## Lu2InBiO6 [R3]
PBEsol results
formation energy from the elements: -2.46 eV atom⁻¹

## Cu3VS3Se [R3m]
HSE06 results
formation energy from the elements: -0.70 eV atom⁻¹

## Cd4ZnSTe4 [R3m]
PET-MAD-S 1.6 (machine-learned potential) results
formation energy from the elements: -0.60 eV atom⁻¹

## HfRhCuSi2 [I-4m2]
PBEsol results
formation energy from the elements: -0.72 eV atom⁻¹

## Ti3Pd3GeSi2 [P-62m]
OFR2 results
formation energy from the elements: -0.76 eV atom⁻¹

## SrAgAsO4 [Cmcm]
TPSS results
remark: doubtful: it includes the strain energy of another functional's geometry
formation energy from the elements: -1.61 eV atom⁻¹

## Cd2La2CuAgP4 [Cm]
LDA results
remark: doubtful: it includes the strain energy of another functional's geometry
formation energy from the elements: -0.69 eV atom⁻¹

## ZnPd5As [P4/mmm]
MACE-MPA-0 (machine-learned potential) results
formation energy from the elements: -0.41 eV atom⁻¹